a rearranged configuration of a-SiO<sub>2</sub> with surface OH after HF adsorption at 4.1 molecules/nm² (simulation cell with a 1.45 nm² cross-section parallel to the surface) was studied in r2SCAN+rVV10 (remark: a rebuilt layer, which a real surface needn't reach; from a provisional projection; one patch of a glass that a learned potential made), where its mean F-Si ICOHP for added fluorine bonded to 1 Si equals -8.97 eV and its ⟨ICOBI⟩(F–Si), added F, CN_Si = 1 equals 0.66.
a rearranged form of bare β-Si3N4(0001), after replacing 1.3 N per nm² by 3 F each (1.50 nm² cell) was studied in r2SCAN+rVV10 (remark: a rebuilt layer, which a real surface needn't reach; from a provisional projection), where its mean F-Si ICOHP for added fluorine bonded to 1 Si equals -9.00 eV and its ⟨ICOBI⟩(F–Si), added F, CN_Si = 1 equals 0.68.